r2SCAN+rVV10 predicts that tetragonal MnNbO₄ (I4₁md) has an atomic volume of 11.0 Å³/atom.
r2SCAN+rVV10 gives Sr2ZnO2Cl2 (I4/mmm) an atomic volume of 17.7 Å³/atom.